Simulation summary

| crystal | functional | remark | result |
|---|---|---|---|
| SiCl* dissociation to Cl* and Si* on the Rh(111) surface | rev-vdW-DF2 | this method missed its lab check | activation energy from the adsorbed reactant 0.75 eV |
| AlF$_2$I* -> AlFI* + F* on γ-TiAl(110) with Al termination | r²SCAN+rVV10//rev-vdW-DF2 | the same calculation in rev-vdW-DF2 missed its lab check; the slab's lower magnetic state isn't used | activation energy from the adsorbed reactant 0.77 eV; E$_{TS}$ − E(gas-phase reactant) -1.77 eV |